An O atom (bonded to 1 In, 1 Ga and 1 Zn; to 2 In, 1 Ga and 1 Zn without the defect; 3.29 Å from the defect) at an O vacancy holding two H (charge 0; as two H on metals; the missing O was bonded to 2 In and 2 Zn; nearest metals Zn at 1.8 Å, Zn at 2.0 Å, In at 2.2 Å, Ga at 3.4 Å and Ga at 3.5 Å) in a-InGaZnO4 obtained at a quenching rate of 270 K ps⁻¹ was studied in r²SCAN (remark: such values missed their lab check; a learned potential made the glass; includes a lasting rearrangement of the glass), where its quadrupole coupling C_Q of ¹⁷O equals 4.44 MHz and its field-gradient asymmetry η equals 0.38.
A gain peak (mostly the N-C stretch of CH2 bonded to C and N) in the infrared difference spectrum (after less before, reacting groups only, field normal to the surface, 20 cm-1 line width) of the step Hf(NEtMe)4 → Hf(NEtMe)3* + NEtMe* on bare α-quartz SiO2(0001), closed by siloxane bridges (1.4 nm² cell) was studied in r²SCAN+rVV10 (remark: not checked against measurements; the product may have lower forms), where its infrared intensity gained (per cell, as that of one line of the same height) equals 22 km/mol.